near-interface H interstitial in HfSiO4/Si(001), 0.1 Å into the amorphous HfSiO4 from interface 2, the lower (001) face of Si against HfSiO4, bonded to 2 Si at charge +1, bonded to 1 Si at charge -1; HSE06 (remark: one site in one model); total spin moment in charge state 0 1 μ_B; closest-neighbor bond length of the H atom, to Si, charge state 0 1.501 angstrom; IAO partial charge on H (charge state 0) -0.12 e; largest Hirshfeld-projected spin on any one atom, an Si atom, charge state 0 0.46 μ_B
Ga dangling bond with three N back-bonds plus an added S atom near the interface between SiO2 and the polar faces of GaN, 0.7 Å into the GaN from interface 1, the Ga face, (0001), of GaN against SiO2; HSE06 (remark: one site in one model; the passivant doesn't stay bonded at the defect; the defect moves or rebonds away from this site; its rebonding leaves an atom further out short of a bond; its depth differs with its charge); total spin moment in charge state +4 1 μ_B; closest-neighbor bond length of the S atom, to O, charge state +4 1.541 angstrom; IAO partial charge on S (charge state +4) 1.70 e; largest Hirshfeld-projected spin on any one atom, an Ga atom, charge state +4 0.44 μ_B
interstitial oxygen near the interface between amorphous HfO2 and the underlying amorphous In2O3, 6.9 Å into the amorphous In2O3 from interface 1, bonded to 2 O at charge +2, bonded to 4 In at charge -2; HSE06 (remark: one site in one model); total spin moment in charge state 0 0.00 μ_B; d(O–O), shortest bond of the O atom, q = 0 1.428 angstrom; IAO partial charge on O (charge state 0) -0.44 e
Ta on Hf's site near the interface of amorphous HfO2 on amorphous SiO2, 0.1 Å into the amorphous HfO2 from interface 2, at a site bonded to 7 O; HSE06 (remark: one site in one model); total spin moment in charge state -1 0.00 μ_B; closest-neighbor bond length of the Ta atom, to O, charge state -1 1.912 angstrom; IAO partial charge on Ta (charge state -1) 1.75 e
C vacancy with added 4 H near the interface of SiO2 on the polar faces of 4H-SiC, 3.8 Å into the 4H-SiC from interface 1, the Si face, (0001), of 4H-SiC against SiO2; HSE06 (remark: one site in one model); total spin moment in charge state +1 1 μ_B; largest Hirshfeld-projected spin on any one atom, an Si atom, charge state +1 0.12 μ_B
an O vacancy near the interface of amorphous Al2O3 on monolayer WSe2, 4.3 Å into the amorphous Al2O3 from interface 2, at a site bonded to 3 Al; HSE06+D3(BJ) (remark: one site in one model); total spin moment in charge state +1 1 μ_B; nearest Al–Al spacing across the vacancy for q = +1 3.20 angstrom; largest Hirshfeld-projected spin on any one atom, an Al atom, charge state +1 0.39 μ_B
interstitial O near the interface of SiO2 on the polar faces of Al0.25Ga0.75N, 0.5 Å into the amorphous SiO2 from interface 2, the N face, (000-1), of Al0.25Ga0.75N against SiO2, bonded to 2 Si at charge 0, bonded to 1 Ga + 1 Si at charge -2; HSE06 (remark: one site in one model; the defect moves or rebonds away from this site); total spin moment in charge state 0 0.00 μ_B; closest-neighbor bond length of the O atom, to Si, charge state 0 1.601 angstrom; IAO partial charge on O (charge state 0) -0.90 e
interstitially incorporated H close to where the SiO2 film meets the Si(001) substrate in model 2, 1.2 Å into the Si from interface 1, bonded to 2 Si at charge +1, bonded to 1 O at charge -1; HSE06 (remark: one site in one model; the H stays a proton, with its electrons on the stack's own atoms); total spin moment in charge state -1 0.00 μ_B; closest-neighbor bond length of the H atom, to O, charge state -1 0.994 angstrom; IAO partial charge on H (charge state -1) 0.33 e
near-interface N vacancy in Si3N4/Si(111), 4.5 Å into the amorphous Si3N4 from interface 1, at a site bonded to 3 Si; HSE06 (remark: one site in one model); total spin moment in charge state 0 1 μ_B; nearest Si–Si spacing across the vacancy for q = 0 2.49 angstrom; largest Hirshfeld-projected spin on any one atom, an Si atom, charge state 0 0.27 μ_B
V_O+H near the a-Al2O3/ZnO(11-20) interface, 0.5 Å into the ZnO from interface 1; HSE06 (remark: one site in one model; the passivant doesn't stay bonded at the defect; its depth differs with its charge); total spin moment in charge state +3 0.00 μ_B; closest-neighbor bond length of the H atom, to O, charge state +3 1.003 angstrom; IAO partial charge on H (charge state +3) 0.38 e
O vacancy with added H and F near the interface of GeO2 on Ge(001), 0.4 Å into the amorphous GeO2 from interface 1; HSE06 (remark: one site in one model); total spin moment in charge state +1 1 μ_B; largest Hirshfeld-projected spin on any one atom, an Ge atom, charge state +1 0.46 μ_B
one NO molecule on freestanding O-doped porous graphene (pore of one missing six-atom ring, 6 substitutional O atoms at the rim), in its physisorption well on the way in; HSE06-D3(BJ) on r2SCAN+rVV10 geometries; net spin moment 1 μ_B
O on N's site with added H near the interface of pseudomorphic Al0.25Ga0.75N on GaN(0001), 4.2 Å into the GaN from interface 1, the Ga face, (0001), of GaN against Al0.25Ga0.75N; HSE06 (remark: one site in one model; the passivant doesn't stay bonded at the defect); total spin moment in charge state 0 0.00 μ_B
a Ga vacancy near the interface of Al2O3 on Ga-terminated GaAs(001), 6.1 Å into the GaAs from interface 1, the upper cation-terminated (001) face of GaAs against Al2O3, at a site bonded to 4 As; HSE06 (remark: one site in one model); total spin moment in charge state -3 0.00 μ_B; nearest As–As spacing across the vacancy for q = -3 3.58 angstrom
interstitial hydrogen near the interface between amorphous SiO2 and monolayer MoS2, 5.1 Å into the amorphous SiO2 from interface 2, bonded to 1 O at charge +1, bonded to 1 Si at charge -1; HSE06+D3(BJ) (remark: one site in one model; its depth differs with its charge); total spin moment in charge state -1 0.00 μ_B; closest-neighbor bond length of the H atom, to Si, charge state -1 1.478 angstrom; IAO partial charge on H (charge state -1) -0.22 e
interstitial H near the interface of Al2O3 on In0.5Ga0.5As(110), 0.1 Å into the amorphous Al2O3 from interface 2, the lower (110) face of In0.5Ga0.5As against Al2O3, bonded to 1 As at charge +1, bonded to 1 As at charge -1; HSE06 (remark: one site in one model); total spin moment in charge state 0 1 μ_B; closest-neighbor bond length of the H atom, to As, charge state 0 1.508 angstrom; IAO partial charge on H (charge state 0) -0.01 e; largest Hirshfeld-projected spin on any one atom, an Ga atom, charge state 0 0.30 μ_B
an O vacancy with added N near the interface of orthorhombic Hf0.5Zr0.5O2(100) on amorphous Al2O3, 0.0 Å into the amorphous Al2O3 from interface 1; HSE06 (remark: one site in one model; its depth differs with its charge); total spin moment in charge state +5 0.00 μ_B; closest-neighbor bond length of the N atom, to O, charge state +5 1.210 angstrom; IAO partial charge on N (charge state +5) 0.34 e
C_O+H near the a-SiO2/a-InGaZnO4 interface (model 2), 3.4 Å into the amorphous InGaZnO4 from interface 2; HSE06 (remark: one site in one model); total spin moment in charge state +3 0.00 μ_B
V_O+N near the SiO2/Si0.75Ge0.25(001) interface, with the Si0.75Ge0.25 strained to Si, 0.3 Å into the Si0.75Ge0.25 from interface 1; HSE06 (remark: one site in one model; the defect moves or rebonds away from this site); total spin moment in charge state +1 0.00 μ_B; closest-neighbor bond length of the N atom, to Si, charge state +1 1.709 angstrom; IAO partial charge on N (charge state +1) -1.01 e
vacant O site near the interface of orthorhombic-phase HfO2(100) on amorphous Al2O3, 2.1 Å into the orthorhombic HfO2 from interface 2, at a site bonded to 3 Hf; HSE06 (remark: one site in one model); total spin moment in charge state -1 1 μ_B; nearest Hf–Hf spacing across the vacancy for q = -1 3.26 angstrom; largest Hirshfeld-projected spin on any one atom, an Hf atom, charge state -1 0.20 μ_B
near-interface O interstitial in HfO2/Si(001), 0.6 Å into the Si from interface 2, the lower (001) face of Si against HfO2, bonded to 2 Si at charge +2, bonded to 2 Si at charge 0; HSE06 (remark: one site in one model); total spin moment in charge state 0 0.00 μ_B; closest-neighbor bond length of the O atom, to Si, charge state 0 1.617 angstrom; IAO partial charge on O (charge state 0) -0.90 e
N substituting for O, with H added, near the a-Al2O3/a-InGaZnO4 interface, 0.6 Å into the amorphous InGaZnO4 from interface 2; HSE06 (remark: one site in one model; the passivant doesn't stay bonded at the defect); total spin moment in charge state +4 2 μ_B; largest Hirshfeld-projected spin on any one atom, an N atom, charge state +4 1.01 μ_B
an In vacancy near the interface of Al2O3 on In-terminated InP(001), 1.2 Å into the InP from interface 1, the upper cation-terminated (001) face of InP against Al2O3, at a site bonded to 2 O + 2 P; HSE06 (remark: one site in one model; the defect moves or rebonds away from this site); total spin moment in charge state 0 1 μ_B; shortest O-P distance across the vacancy in charge state 0 1.58 angstrom; largest Hirshfeld-projected spin on any one atom, an In atom, charge state 0 0.37 μ_B
Ge dangling bond (backed by two Si and one Ge) with added OH near the interface of SiO2 on relaxed Si0.5Ge0.5(001), 0.9 Å into the Si0.5Ge0.5 from interface 1; HSE06 (remark: one site in one model; the passivant also bonds to other atoms; its rebonding leaves an atom further out short of a bond); total spin moment in charge state +2 0.00 μ_B